First-principles data

With rev-vdW-DF2, we obtain for the band of the Ge-Cl stretch of Cl bonded to Ge (mixed with the motion of the slab's own bonds; one mode per cell) at the reacting site after the step SiH2Cl2(g) → SiH2Cl* + Cl* (at two bonded surface atoms (bare Ge and bare Ge)) on (110)-oriented silicon with hydrogen surface termination outside the reaction site (in-plane cell area of 1.3 nm²) (remark: the product may have lower forms) a mean length of the stretching bonds of 2.228 Å.

With PBEsol, we obtain for the band of the Ge-H stretch of GeH bonded to three Ge (9 modes per cell) on H-terminated Ge(111) (one H per surface Ge atom) (in-plane cell area of 1.2 nm²) a mean length of the stretching bonds of 1.553 Å.

Calculations on the band of the antisymmetric C-H stretch of CH3 bonded to N (the highest in wavenumber of 4 such; one mode per cell) at the reacting site after the step Hf(NEtMe)4 → Hf(NEtMe)3* + NEtMe* on bare α-quartz SiO2(0001), closed by siloxane bridges (1.4 nm² cell) with r2SCAN+rVV10 (remark: the product may have lower forms) yield a mean length of the stretching bonds of 1.076 Å and a Cartesian force constant between the bond's two atoms (along the bond) of 33.7 eV/Å².

Calculations on the band of the O-H stretch of hydrogen-bonded OH bonded to two Hf (the lower in wavenumber of 2 such; one mode per cell) at the reacting site after the step O-H* + Hf(OMe)4 → O-Hf(OMe)3* + MeOH on hydroxylated monoclinic HfO2(-111), with 2.3 terminal OH and 2.3 bridging OH per nm² (1.3 nm² cell) with r2SCAN+rVV10 (remark: the product may have lower forms) yield a mean length of the stretching bonds of 0.989 Å, a Cartesian force constant between the bond's two atoms (along the bond) of 37.0 eV/Å² and a hydrogen-bond length from H to O of 1.79 Å.